First-principles data

* 5-layer stack of MoS2 in AbA CaC AbA BcB CbC stacking, anion positions in capital letters, lowest atomic plane first: r2SCAN+rVV10 (remark: not checked against measurements) atom-averaged electrostatic potential of layer 2 minus that of layer 1 (counting from the bottom) 61.8 mV, Δne transferred upwards from layer 1 to layer 2 -1.81 ×10¹² cm⁻², atom-averaged electrostatic potential of layer 3 minus that of layer 2 (counting from the bottom) -55.4 mV, Δne transferred upwards from layer 2 to layer 3 1.80 ×10¹² cm⁻², atom-averaged electrostatic potential of layer 4 minus that of layer 3 (counting from the bottom) -57.0 mV, Δne transferred upwards from layer 3 to layer 4 1.78 ×10¹² cm⁻²
* 5-layer stack of WSe2 in AbA CaC AcA BaB AbA stacking, anion positions in capital letters, lowest atomic plane first: HSE06 on r2SCAN+rVV10 geometries (remark: not checked against measurements) atom-averaged electrostatic potential of layer 2 minus that of layer 1 (counting from the bottom) 51.3 mV, atom-averaged electrostatic potential of layer 3 minus that of layer 2 (counting from the bottom) 1.2 mV, atom-averaged electrostatic potential of layer 4 minus that of layer 3 (counting from the bottom) 44.5 mV, atom-averaged electrostatic potential of layer 5 minus that of layer 4 (counting from the bottom) -7.1 mV